r²SCAN run on yttrium cobalt rhodium silicide YCoRhSi₂ (space group I4̄m2) finished: interband ε_2 at 0.5 eV = 46, interband ε_2 at 0.75 eV = 45, interband ε_2 at 1 eV = 32, interband ε_2 at 1.25 eV = 23, interband ε_2 at 1.5 eV = 22, interband ε_2 at 2 eV = 13